DFT results

| Compound | Symmetry | Functional | Remark | Result |
|---|---|---|---|---|
| La4Au9Al13 | P-6m2 | r²SCAN | - | elastic tensor component C11 163 GPa; elastic tensor component C12 84.6 GPa; elastic tensor component C13 77.0 GPa; elastic tensor component C33 169 GPa; elastic tensor component C44 57.8 GPa |
| tetragonal Mg4P2O | I4/mmm | r²SCAN | - | nearest-neighbour Mg–O distance 2.01 Å; nearest-neighbour Mg–P distance 2.56 Å |
| tetragonal IrPd4In5 | P4/mmm | r²SCAN | - | real part of the dielectric constant at a wavelength of 633 nm -3.2; ε_2 at 633 nm 8.6 |
| monoclinic TlAgInBr5 | C2/c | r²SCAN+rVV10 | - | nearest-neighbour In–Br distance 2.52 Å; nearest-neighbour Ag–Br distance 2.57 Å; nearest-neighbour Tl–Br distance 3.11 Å |
| triclinic W2Al3Ge | P1 | r²SCAN | - | elastic tensor component C45 1.7 GPa; elastic tensor component C46 -5.4 GPa; elastic tensor component C56 1.3 GPa |
| orthorhombic Hf3Mn2Al6 | Pmmn | r²SCAN | - | volume 16.7 A^3/atom |
| monoclinic Mn5S8 | C2/m | r²SCAN | metallic, and in good metals electrons carry most of the heat | Pugh's ratio B/G 1.51; longitudinal sound velocity 4.59 km s⁻¹; S-wave velocity V_S 2.72 km s⁻¹; average sound velocity 3.01 km s⁻¹; Debye temperature θ_D 340 K; amorphous limit of the lattice thermal conductivity 0.80 W/m-K |
| monoclinic Fe8Co2Ge | C2/m | r²SCAN | - | Fe-3d N(E_F) per eV per Fe atom 0.46; Co-3d N(E_F) per eV per Co atom 0.29; Ge-4s N(E_F) per eV per Ge atom 0.066; Ge-4p N(E_F) per eV per Ge atom 0.25 |